Calculated properties

MnLiF4 (010) surface in P21/c, 9.3 Å thin film by hybrid DFT (HSE06) -> magnetic moment 0.7 μB/atom
CuSc4C2Sb in P-6m2, neutral scandium vacancy defect (Vac_Sc) (site 2 of 2), 32-atom supercell, referenced to the pure elements by DFT (PBEsol) -> formation energy E_f 3.6 eV
AgY2Ge2 in P4/mbm by BEEF-vdW -> electronic density of states near the Fermi level (within about 0.4 eV) 0.463 states/eV per atom
SnGe2C in P-6m2, neutral carbon self-interstitial (C_i), supercell size: 32 atoms by HISS -> calculated electronic gap between occupied and empty levels 0.000 eV
InLiK2As2 (010) surface in Cmce, 7.8 Å thin film by HSEsol -> ionisation energy 2.2 eV
LaRhGe in C2/m by hybrid DFT (HSE06) -> electronic density of states near the Fermi level (within about 0.2 eV) 0.370 states/eV per atom
B19 PtMo (110) surface, 5.8 Å thin film by DFT (PBEsol) -> electronic density of states near the Fermi level (within about 0.2 eV) 1.250 states/eV per atom
AlInPAs in P1, neutral phosphorus vacancy defect (Vac_P) (next to 3 Al and 1 In), 32-atom supercell, referenced to the pure elements by SevenNet-0 (machine-learned potential) -> formation energy E_f 3.0 eV
Ga3In5P6Sb2 in Fmm2, neutral antimony vacancy defect (Vac_Sb), 32-atom supercell, referenced to the pure elements by GAM (remark: doubtful: it includes the strain energy of another functional's geometry) -> formation energy E_f 2.0 eV
GaAlBP₃ in No. 156, zinc atom occupying a boron lattice site (site 1 of 2), substituted fraction x = 1/6 by r2SCAN+rVV10 -> calculated largest eigenvalue gap in the neighborhood of the Fermi level 1.095 eV, calculated electronic gap between occupied and empty levels 0.000 eV
FeCaSbO5 in C2/c, nickel replacing iron (Ni_Fe), site fraction 1/4 by optB88-vdW -> total magnetic moment per cell 2 Bohr magnetons, maximum local spin moment 3.855 Bohr magnetons
Ga5N2As2Sb in R3m, (11-20) surface, 7.4 Å film by TM -> electron affinity 3.8 eV
Ru3PtGa4 in R-3m by DFT (r2SCAN) -> E_form -0.5 eV per atom
Ni3Co3FeMn in C2/m by hybrid DFT (HSE06) (remark: doubtful: it includes the strain energy of another functional's geometry) -> E_form -0.1 eV per atom
Rh9IrTi2 in P4/mmm, neutral titanium vacancy defect (Vac_Ti), supercell size: 48 atoms by HISS -> electronic density of states near the Fermi level (within about 0.4 eV) 0.540 states/eV per atom
PbTe2 in Pa-3, (001) surface, 11.4 Å film by hybrid DFT (HSE06) -> calculated band-gap energy 0.9 eV